Computed values

CH2C(C)CH adsorbed on N-terminated ε-TaN(10-11) was studied in r2SCAN+rVV10//rev-vdW-DF2 (remark: the same calculation in rev-vdW-DF2 missed its lab check), where its formation energy (against CH4(g) and H2(g)) equals 4.41 eV.

An O atom (bonded to 1 In, 1 Ga and 2 Zn; 2.47 Å from the defect) at interstitial H (charge -1; as a hydroxyl; nearest metals In at 2.5 Å, Zn at 2.6 Å, In at 2.6 Å, Ga at 2.8 Å and Zn at 2.8 Å) in a-InGaZnO4 cooled at a rate of 3 × 10¹² K/s was studied in DFT (r2SCAN) (remark: not checked against measurements; a learned potential made the glass; it may ionize in a larger cell; metals trap two of the electrons, and in HSE06 such forms are almost never as stable as charge +1; without the cell's charged background, about 0.2 eV higher per unit of positive charge; with the core hole its sign may differ), where its initial-state O 1s binding-energy shift (relative to its element's mean in the defect-free film) equals 0.53 eV and its initial-state O 1s binding-energy shift (relative to the same atom without the defect) equals 0.15 eV.

A freestanding 0.75-nm-thick (110)-oriented thin film of cubic CoSi2 (Fm-3m, #225) (slab of 4 atomic layers, ordered Cl adlayer (5 atoms/nm²) on the top surface) was studied in DFT (r2SCAN) (remark: not checked against measurements), where its adsorption energy per Cl atom (against ½ Cl2, negative if bound, without zero-point energy) equals -1.98 eV.

Within RPBE at r2SCAN's lattice, Y_Hf–H_i in zircon-type HfO4Si (charge 0, C1 symmetry, local vibrational mode: the 3rd highest of 4, in a phonon gap) (remark: its lab check passed, but had no case like this) is found to have a harmonic wavenumber of 839 cm-1.

The reaction Si-O + HCl → Si-Cl + H-O of one molecule with one Si-O bond in FSG (SiOF) with 7 at.% F (modeled as Si36F8O68) (molecular precursor state at one 131° Si–O–Si bridge selected for a low transition state, bond to be broken 1.62 Å, 4 O on the attacked Si, 2 Si on the leaving O) was studied in r2SCAN+rVV10 (remark: the glass is a bond-switching model), where its Bader charge of the attacked Si equals 3.28 e, its Bader charge of the leaving O equals -1.62 e, its Bader charge of the molecule's Cl equals -0.37 e and its Bader charge of the transferred H equals 0.37 e.

Within ωB97M-V/SMD//B3LYP-D4, water-induced silicon–nitrogen bond rupture in a cluster model of polysilazane or hydrogen-rich nitride, SiH3-NHSiH3, in aqueous media (in neat water with 3 additional explicit waters, associative route) (remark: this method missed its lab check) is found to have a Gibbs energy of the reactant complex relative to the separated reactants (25 °C) of 22.0 kJ/mol, a Gibbs energy of the first transition state relative to the separated reactants (Si-O forms and 4 H transfers, 25 °C) of 99.1 kJ/mol, a Gibbs energy of the first intermediate relative to the separated reactants (adduct, 25 °C) of 8.5 kJ/mol, a Gibbs energy of the second transition state relative to the separated reactants (Si-O forms, 25 °C) of 89.7 kJ/mol, a Gibbs energy of the second intermediate relative to the separated reactants (adduct, 25 °C) of 73.9 kJ/mol and a Gibbs energy of the product complex relative to the separated reactants (25 °C) of -4.2 kJ/mol.

The etch step (*N)2(*NH)SiF + HF(g) → (*N)2SiF2···*NH2 (HF adding across the Si-N back bond (to *NH); biaxially strained by +2%) on β-Si3N4(0001) with surface group densities of 6.0 nm⁻² for NH2 and 6.0 nm⁻² for NH (in-plane cell area of 1.56 nm²) was studied in transition-state theory on HSE06-D3(BJ)//r2SCAN+rVV10 with a ωB97M-V cluster correction (remark: r2SCAN+rVV10 missed its lab check on barriers), where its log10 of the rate of crossing the barrier in s⁻¹ (from the gas at 1 Torr, per free site, 25 °C) equals -9.8, its log10 of the rate of crossing the barrier in s⁻¹ (from the gas at 1 Torr, per free site, 250 °C) equals -4.6, its log10 of the rate of crossing the barrier in s⁻¹ (from the gas at 1 Torr, per free site, 600 °C) equals -1.9, its log10 of the rate constant of crossing the barrier in s⁻¹ (from the adsorbed state, 25 °C) equals -7.6, its log10 of the rate constant of crossing the barrier in s⁻¹ (from the adsorbed state, 250 °C) equals 0.6 and its log10 of the rate constant of crossing the barrier in s⁻¹ (from the adsorbed state, 600 °C) equals 4.8.

Within HSE06 on r2SCAN geometries, an O atom (of a hydroxyl; neighbours Zn at 2.13 Å (which has 5 O), In at 2.20 Å (6 O), In at 2.28 Å (5 O); H at 1.003 Å; 1.0 Å from the defect) at interstitial H (charge +1; as a hydroxyl; nearest metals Zn at 2.4 Å, In at 2.6 Å, Ga at 2.6 Å, In at 2.7 Å and In at 2.8 Å) in amorphous In-Ga-Zn oxide (In:Ga:Zn = 10:1:1) (remark: such values missed their lab check; a learned potential made the glass) is found to have a quadrupole coupling C_Q of ¹⁷O of -3.73 MHz and a field-gradient asymmetry η of 0.69.

Within DFT (r2SCAN), an O atom (bonded to 3 In and 1 Zn; 3.77 Å from the defect) at interstitial H (charge -1; as H on metal; nearest metals Ga at 1.8 Å, In at 1.8 Å, Zn at 2.9 Å, In at 3.0 Å and In at 3.3 Å) in amorphous phase of In-Ga-Zn-O with 3:1:2 cation stoichiometry (remark: such values missed their lab check; a learned potential made the glass; usually not the lowest form at this charge) is found to have a quadrupole coupling C_Q of ¹⁷O of -1.14 MHz and a field-gradient asymmetry η of 0.68.

Within B3LYP-D4/C-PCM, the transition state in the aqueous cleavage of the Ge-Te bond of GeH2(OH)-TeGeH3 (a cluster model of GeTe) by HBr (3 further explicit waters, etchant at 1 mol/L, its parts already together, direct path with no adduct; at this point: Ge-Br forms and Ge-Te breaks) (remark: the vibrations don't confirm a saddle) is found to have a Ge-Te distance (bond to the leaving group) of 3.305 Å, a magnitude of the imaginary frequency of 22 cm-1, a Ge-Br distance (forming bond) of 2.439 Å and an angle between the forming bond and the bond to the leaving group of 174 degrees.

Within DD-PBE0 on HSE06 geometries, V_C–V_Si in 4H-CSi (P63mc, #186) (4H polytype, charge -3, spin 1/2, on the hexagonal site of C and the quasi-cubic site of Si, about Cs symmetry, nucleus: C with 4 Si at 1.88 to 1.90 Å, 1.9 Å from the atom with the most spin, mean of 2 alike) is found to have an isotropic ¹³C hyperfine coupling a of 13.1 MHz, an axial ¹³C hyperfine coupling b (A∥ = a + 2b) of 3.23 MHz and a net spin on the atom (in its Voronoi cell) of 0.036 electrons.

Within r2SCAN + Boltzmann transport with a constant mean free path, orthorhombic B2OsY (Pnma, #62) (crystal structure from r2SCAN, cell edges b, a, c in order of increasing length) (remark: this method missed its lab check; the bands' parts of the mean Hall coefficient nearly cancel, so unequal scattering could change even its sign) is found to have an apparent carrier density from the size of the mean Hall coefficient at 295 K of 4.34 ×10²² cm⁻³ and a Hall mobility at 295 K per nm of mean free path of 0.443 cm²/(V s).

Vacancy-assisted palladium migration in cubic AlRu (Pm-3m, #221) (replacing ruthenium, with a ruthenium-site vacancy as its partner) was studied in optB86b-vdW on r2SCAN geometries (remark: not checked against measurements), where its solute-vacancy binding energy (positive if they attract) equals 0.12 eV.

An O atom (neighbours Zn at 1.90 Å (which has 4 O), Zn at 1.91 Å (5 O), In at 2.01 Å (4 O); 1.8 Å from the defect) at an O vacancy holding one H (charge -1; as H on metal; the missing O was bonded to 2 In and 2 Zn; nearest metals Ga at 1.6 Å, In at 1.6 Å, Zn at 2.1 Å, Ga at 3.2 Å and Zn at 3.4 Å) in amorphous In-Ga-Zn oxide (In:Ga:Zn = 3:1:1) was studied in HSE06 on r2SCAN geometries (remark: such values missed their lab check; a learned potential made the glass; it may ionize in a larger cell; metals trap two of the electrons, and in HSE06 such forms are almost never as stable as charge +1), where its quadrupole coupling C_Q of ¹⁷O equals 5.37 MHz and its field-gradient asymmetry η equals 0.15.

the [Cu(C10H12N2O8)(H2O)]³⁻ trianion in the aqueous phase (distorted trigonal bipyramidal, singlet, ligand bound by 2 amine N and 2 carboxyl O; ligand, in any protonation state: ethylenediaminetetraacetate) was studied in ωB97M-V/SMD//B3LYP-D4 with no outer waters, where its HOMO energy equals -6.985 eV, its LUMO energy (may be a diffuse state) equals 0.997 eV, its continuum solvation energy equals -1439.0 kJ/mol and its dipole moment (about the center of mass) equals 13.63 D.

The etch step (*Si)2(*SiI)SiI + I2(g) → (*Si)(*SiI)SiI2 + *SiI (I2 breaking the Si-Si back bond) on I-Si(100) surface (2×1, 1 I on each dimer atom) (in-plane cell area of 1.18 nm²) was studied in transition-state theory on HSE06-D3(BJ)//r2SCAN+rVV10 (remark: r2SCAN+rVV10 missed its lab check on barriers; a higher saddle may lie on the way; a lower path may exist; includes the strain of a crowded layer), where its log10 of the rate of crossing the barrier in s⁻¹ (from the gas at 1 Torr, per free site, 25 °C) equals -34.8, its log10 of the rate of crossing the barrier in s⁻¹ (from the gas at 1 Torr, per free site, 250 °C) equals -19.4, its log10 of the rate of crossing the barrier in s⁻¹ (from the gas at 1 Torr, per free site, 600 °C) equals -11.0, its log10 of the rate constant of crossing the barrier in s⁻¹ (from the adsorbed state, 25 °C) equals -30.5, its log10 of the rate constant of crossing the barrier in s⁻¹ (from the adsorbed state, 250 °C) equals -12.4 and its log10 of the rate constant of crossing the barrier in s⁻¹ (from the adsorbed state, 600 °C) equals -2.8.

Within r2SCAN-D4//ωB97X-D3(BJ), the gas-phase dissociative electron attachment e⁻ + Sn(OH)(OiPr) → Sn(OH) + OiPr⁻ (remark: not checked against measurements) is found to have a thermochemical threshold energy at 0 K of 1.80 eV.

Within DFT (PBEsol), polar orthorhombic Hf0.5Zr0.5O2 with Si substituting for 6.25% of the cations ((001)-oriented film, ε = -2% (biaxial), one Hf15Zr15Si2O64 special quasirandom structure, monodomain, x1 along the long cell axis, x3 along P referenced to fluorite) (remark: not checked against measurements) is found to have a piezoelectric constant d33,f of a clamped film (along its normal) of -3.55 pm/V.

The reaction O-H* + Ru(EtCp)2 → O-Ru(EtCp)* + EtCpH (Ru(EtCp)2 = bis(ethylcyclopentadienyl)ruthenium) at a full inhibitor layer of trimethoxy(propyl)silane (bound by Si(nPr)(OMe)3 + H* → SiC5H13O2* + CH4O; 1.6 per nm²) on amorphous Ta2O5 with 4.7 OH/nm² (cell footprint 1.27 nm², gas pressure set to 10 Pa) was studied in transition-state theory on r2SCAN+rVV10 (remark: not checked against measurements; an unconfirmed saddle; one patch of a glass that a learned potential made; the slab has a lower form; with estimated vibrations), where its Arrhenius activation energy of the reaction from the adsorbed state (250 °C) equals 1.71 eV, its log10 of the prefactor of the reaction from the adsorbed state in s⁻¹ (250 °C) equals 12.9, its log10 of the rate constant of the reaction from the adsorbed state in s⁻¹ (250 °C) equals -3.6 and its log10 of the reaction probability per collision (250 °C) equals -15.2.

Within r2SCAN+rVV10, the GaN (0001) face bearing H2O on one in four first-layer Ga atoms and OH on all the others, once Br has displaced 5.7 OH/nm² (cell area 1.05 nm²) (remark: a rebuilt layer, which a real surface needn't reach; the polar slab has an unscreened field; the starting surface has a lower form) is found to have a mean Bader charge before the modification (lifted surface Ga bonded to 1 Br of the added atoms) of 1.74 e and a mean Bader charge after the modification (lifted surface Ga bonded to 1 Br of the added atoms) of 1.83 e.

Within PBE0-D3(BJ)/SMD//B3LYP-D4, the aqueous cleavage of the Si-O bond of SiF3-OSi(OH)3 (a cluster model of SiO2) by HF2⁻ with NH4⁺ (3 further explicit waters, etchant at 1 mol/L, its parts already together, associative path) (remark: this method missed its lab check) is found to have a Gibbs energy of the reactant complex relative to the separated reactants (25 °C) of 5.5 kJ/mol, a Gibbs energy of the first transition state relative to the separated reactants (Si-F forms and H transfer, 25 °C) of 15.2 kJ/mol, a Gibbs energy of the first intermediate relative to the separated reactants (adduct, 25 °C) of -24.4 kJ/mol, a Gibbs energy of the second transition state relative to the separated reactants (Si-F forms and H transfer, 25 °C) of 3.3 kJ/mol, a Gibbs energy of the second intermediate relative to the separated reactants (adduct, 25 °C) of -20.8 kJ/mol and a Gibbs energy of the third intermediate relative to the separated reactants (adduct, 25 °C) of -27.6 kJ/mol.

Within rev-vdW-DF2, NH3 on Al-terminated theta-CuAl2(001) (A = 1.46 nm²) is found to have a work function (5.5 per nm²) of 2.29 eV and a mean Bader charge per adsorbate (5.5 per nm²) of -0.23 e.

Within LAK on r2SCAN geometries, an In atom (bonded to 5 O; 2.47 Å from the defect) at an O vacancy (charge +2; the missing O was bonded to 3 In; nearest metals In at 2.3 Å, In at 2.4 Å, In at 2.5 Å, In at 2.8 Å and Ga at 3.7 Å) in amorphous indium gallium oxide with an atomic In:Ga ratio of 3:1 (remark: such values missed their lab check, which had only other elements; a learned potential made the glass) is found to have a quadrupole coupling C_Q of ¹¹⁵In of 190 MHz.

an isolated slab with 6 metal-atom layers built from bulk non-polar Pbcn Hf0.5Zr0.5O2 in the (010) orientation (Miller indices referred to a 4.9 × 5.7 × 5.2 Å cell, alternating Hf and Zr planes, 2 H2O adsorbed per 26 Å² cell on each surface) was studied in one-shot HSE06 on r2SCAN+rVV10 orbitals and geometries (remark: not checked against measurements; it may have no barrier to the lower form; only metastable), where its energy relative to the bulk monoclinic (P21/c) phase and free H2O at 0 K equals 78.1 meV per cation.